First-principles data

Q: What does DD-PBE0 on HSE06 geometries give for F on O's site next to Zr on Y's site in cubic Y2O3 [Ia-3] (charge -1, spin 1/2, on the Y site with 6 O at a mean 2.28 Å, about C1 symmetry, nucleus: Y with 6 O at 2.23 to 2.36 Å, 3.76 Å from the atom with the most spin)?
A: The N↑ − N↓ in the atom's Voronoi cell is 0.117 electrons.

Task: estimate the HSE06 result for a complex of Pt at a substitutional site and Sn at a substitutional site in Si (charge -1, spin 1/2, about C1 symmetry, nucleus: Si with 4 Si at 2.31 to 2.36 Å, 3.88 Å from the atom with the most spin) (remark: sensitive to the k-mesh).
Answer: N↑ − N↓ in the atom's Voronoi cell 0.019 electrons, s contribution to the site's PAW-sphere spin magnetisation 0.003 electrons and integrated p spin density inside the atomic PAW sphere 0.008 electrons

Task: estimate the HSE06 result for a complex of vanadium on the Si site and the C self-interstitial in 4H-SiC (4H polytype, charge +1, spin 1, on the quasi-cubic site of Si, about C3v symmetry, nucleus: V with 5 C at 1.75 to 2.24 Å and 3 Si at 2.58 Å, part of the defect and with the most spin) (remark: the ground state is unsure).
Answer: N↑ − N↓ in the atom's Voronoi cell 0.984 electrons, s contribution to the site's PAW-sphere spin magnetisation 0.006 electrons, integrated p spin density inside the atomic PAW sphere 0.007 electrons and d-projected spin magnetization within the atom's PAW sphere 0.994 electrons

Task: estimate the HSE06 result for a complex of Hf on the Al site and O on the N site in Al1 N1 (charge +1, spin 1/2, about C1 symmetry, nucleus: Hf with 3 N at 1.99 to 2.10 Å and 1 O at 2.13 Å, part of the defect and with the most spin).
Answer: N↑ − N↓ in the atom's Voronoi cell 0.347 electrons, s contribution to the site's PAW-sphere spin magnetisation 0.006 electrons, integrated p spin density inside the atomic PAW sphere 0.015 electrons and d-projected spin magnetization within the atom's PAW sphere 0.203 electrons

Q: What does r2SCAN on HSE06 geometries give for a complex of C on the O site and Nb on the Hf site in m-HfO2 (charge 0, spin 1/2, on the O site with 4 Hf at a mean 2.20 Å, about C1 symmetry, nucleus: Nb with 6 O at 1.95 to 2.30 Å and 1 C at 2.00 Å, part of the defect, 2.0 Å from the atom with the most spin) (remark: this charge is never the stable one)?
A: The N↑ − N↓ in the atom's Voronoi cell is -0.010 electrons.

Q: What does DD-PBE0 on HSE06 geometries give for Pd on the Zr site in monoclinic ZrO2 [P21/c] (charge -3, spin 1/2, about C1 symmetry, nucleus: Zr with 7 O at 2.06 to 2.32 Å, 2.93 Å from the atom with the most spin)?
A: The N↑ − N↓ in the atom's Voronoi cell is -0.004 electrons.

Q: What does PBEsol on HSE06 geometries give for a complex of Si on the Ga site and a P-site vacancy in Ga1 P1 (charge +1, spin 1/2, about Cs symmetry, nucleus: Ga with 4 P at 2.35 to 2.39 Å, 3.91 Å from the atom with the most spin, mean of 2 alike) (remark: this charge is never the stable one)?
A: The N↑ − N↓ in the atom's Voronoi cell is 0.024 electrons.

Task: estimate the DD-PBE0 on HSE06 geometries result for a complex of Al on the Zr site and Ta on the Hf site in ordered Hf0.5Zr0.5O2 [Pc] (polar orthorhombic phase, Hf and Zr in alternate (001) planes, charge +1, spin 1/2, about C1 symmetry, nucleus: Zr with 7 O at 2.04 to 2.30 Å, 3.67 Å from the atom with the most spin) (remark: a lower, rearranged state exists).
Answer: N↑ − N↓ in the atom's Voronoi cell -0.001 electrons

Task: estimate the DD-PBE0 on HSE06 geometries result for a complex of Y on the Hf site and a H interstitial defect in hafnon (HfSiO4) (charge -1, spin 1/2, about C1 symmetry, nucleus: Y with 8 O at 2.22 to 2.41 Å and 1 H at 2.71 Å, part of the defect, 2.71 Å from the atom with the most spin) (remark: this charge is never the stable one).
Answer: N↑ − N↓ in the atom's Voronoi cell -0.004 electrons

Task: estimate the PBEsol on HSE06 geometries result for Re on the Si site in beta-Si3N4 (charge +2, spin 1/2, about Cs symmetry, nucleus: Si with 4 N at 1.70 to 1.78 Å, 3.03 Å from the atom with the most spin, mean of 2 alike).
Answer: N↑ − N↓ in the atom's Voronoi cell 0.011 electrons

Task: estimate the PBEsol on HSE06 geometries result for a complex of C on the O site and a Cu interstitial defect in alpha-Al2O3 [R-3c] (charge 0, spin 1/2, about C1 symmetry, nucleus: Cu with 1 C at 1.91 Å, 5 O at 2.04 to 2.10 Å and 2 Al at 2.21 to 2.23 Å, part of the defect and with the most spin).
Answer: N↑ − N↓ in the atom's Voronoi cell 0.365 electrons

Task: estimate the r2SCAN on HSE06 geometries result for Cu at a substitutional site in Ge (at the measured lattice, charge -2, spin 1/2, about Cs symmetry, nucleus: Ge with 4 Ge at 2.44 to 2.46 Å, 6.0 Å from the atom with the most spin) (remark: probably depends on the cell's size; sensitive to the k-mesh).
Answer: N↑ − N↓ in the atom's Voronoi cell 0.017 electrons

Q: What does DD-PBE0 on HSE06 geometries give for Mo on the Ti site in rutile TiO2 [P42/mnm] (charge 0, spin 1, about C2h symmetry, nucleus: Ti with 6 O at 1.93 to 1.98 Å, 3.58 Å from the atom with the most spin, mean of 2 alike)?
A: The N↑ − N↓ in the atom's Voronoi cell is 0.032 electrons.

Task: estimate the HSE06 result for a complex of Hf on the Si site and a Cu interstitial defect in α-quartz SiO2 [P3221] (charge +2, spin 1/2, about C1 symmetry, nucleus: Hf with 4 O at 1.88 to 2.02 Å, part of the defect, 2.97 Å from the atom with the most spin).
Answer: N↑ − N↓ in the atom's Voronoi cell -0.003 electrons and d-projected spin magnetization within the atom's PAW sphere -0.004 electrons

Task: estimate the r2SCAN on HSE06 geometries result for Sc on the La site in hexagonal La2O3 [P-3m1] (charge +1, spin 1/2, about Cs symmetry, nucleus: Sc with 4 O at 1.99 to 2.02 Å, part of the defect, 3.15 Å from the atom with the most spin).
Answer: N↑ − N↓ in the atom's Voronoi cell -0.011 electrons

Task: estimate the PBEsol on HSE06 geometries result for Pt on the Ga site in As1 Ga1 (charge -2, spin 1/2, about Cs symmetry, nucleus: Ga with 4 As at 2.42 to 2.47 Å, 3.89 Å from the atom with the most spin).
Answer: N↑ − N↓ in the atom's Voronoi cell 0.019 electrons

Q: What does PBEsol on HSE06 geometries give for a complex of Fe on the Ga site and a Li interstitial defect in Ga1 N1 (charge 0, spin 2, about Cs symmetry, nucleus: Fe with 4 N at 1.97 to 2.15 Å and 1 Li at 2.33 Å, part of the defect and with the most spin)?
A: The N↑ − N↓ in the atom's Voronoi cell is 3.388 electrons.

Q: What does PBEsol on HSE06 geometries give for Cd on the Si site in zinc-blende Si0.5Ge0.5 (an ordered alloy, charge -1, spin 1/2, about Cs symmetry, nucleus: Si with 4 Ge at 2.40 Å, 5.95 Å from the atom with the most spin, mean of 2 alike) (remark: sensitive to the k-mesh)?
A: The N↑ − N↓ in the atom's Voronoi cell is 0.015 electrons.